Computed values

Formula, Space group, System, Theory, Result, lab value
vacancy-ordered double perovskite Cs₂SnCl₆, -, -, DFT (PBEsol), "calculated direct gap Eg,dir 2.608 eV", band gap 3.9 eV (vacancy-ordered double perovskite)
YCu4Al8, I4/mmm, +3% biaxial strain in the (001) plane, DFT (PBE), average DOS within approximately ±0.4 eV of the Fermi level 0.289 states/eV per atom, -
rhombohedral B₂NP, "R3m, No. 160", -1.6% biaxial strain in the (0001) plane, DFT (PBEsol), mean atomic volume 8.5 A^3/atom, -
TaMnIrAl, F-43m, -, RPBE, mean atomic volume 14.5 A^3/atom, -